Computed values

triclinic Bi2Cs2O5 [P1, #1] (uniaxially strained by -1.5% along [100]) was studied in DFT (r2SCAN), where its volume equals 23 Å³ per atom.
Within PET-OMat-S (machine-learned potential), orthorhombic In2Ag3Pd3Pt3Si [Cmm2, #35] is found to have a volume of 17 Å³ per atom.
In4AlP4As [Imm2] was studied in r2SCANh, where its computed smallest direct gap equals 1.721 eV.
hexagonal Ir3SrB2 [P6/mmm, #191] was studied in PET-OMat-S (machine-learned potential), where its bulk modulus equals 214 GPa.